r2SCAN-D4//PBE0-D3(BJ) run on gas-phase reaction ZnMe2 + H2O → ZnMe(OH) + CH4 (remark: not checked against measurements) finished: enthalpy change of the reaction at 298 K = -68.7 kJ mol⁻¹